FeGa5 in I4/mcm; r2SCAN; d ln μ/d ln V of the magnetic moment μ 1.76; bulk modulus 82.4 GPa
La4NiCo3O12 in P-1; r2SCAN+U; d ln μ/d ln V of the magnetic moment μ 0.74; bulk modulus 164 GPa
rhombohedral Ni4BiO8 in R-3, rhombohedral; r2SCAN+U; d ln μ/d ln V of the magnetic moment μ 0.34; bulk modulus 121 GPa
CoNiCuGa in F-43m; r2SCAN; d ln μ/d ln V of the magnetic moment μ 1.37; bulk modulus 167 GPa
TaNi4Rh in F-43m; r2SCAN; d ln μ/d ln V of the magnetic moment μ 2.54; bulk modulus 252 GPa
trigonal TiCr4Se8 in P-3m1, trigonal; r2SCAN; d ln μ/d ln V of the magnetic moment μ 0.66; bulk modulus 46.8 GPa
Co6NiP4 in P-6m2; r2SCAN; d ln μ/d ln V of the magnetic moment μ 4.16; bulk modulus 231 GPa
NiTa4S8 in P63/mmc; r2SCAN; d ln μ/d ln V of the magnetic moment μ 0.83; bulk modulus 78.1 GPa
orthorhombic Ta2SrF11 in Ibam, orthorhombic; r2SCAN; d ln μ/d ln V of the magnetic moment μ 0.02; bulk modulus 57.6 GPa
Y2FeC in Immm; r2SCAN+rVV10; d ln μ/d ln V of the magnetic moment μ 0.36; bulk modulus 65.4 GPa
Ti2Fe2Rh2InAl in P-4m2; r2SCAN; d ln μ/d ln V of the magnetic moment μ 1.22; bulk modulus 159 GPa
orthorhombic TaSnTi2O8 in Cmmm, orthorhombic; r2SCAN+U; d ln μ/d ln V of the magnetic moment μ 0.36; bulk modulus 226 GPa
trigonal CoLa2Ba in P-3m1, trigonal; r2SCAN; d ln μ/d ln V of the magnetic moment μ -0.08; bulk modulus 20.0 GPa
Fe5Pt4 in I4/mmm; r2SCAN; d ln μ/d ln V of the magnetic moment μ 0.37; bulk modulus 208 GPa
hexagonal GaSc2 in P6_3/mmc, hexagonal; r2SCAN; d ln μ/d ln V of the magnetic moment μ 0.26; bulk modulus 76.9 GPa
monoclinic Mn2CaSbO4 in C2/c, monoclinic; r2SCAN+U; d ln μ/d ln V of the magnetic moment μ 0.09; bulk modulus 109 GPa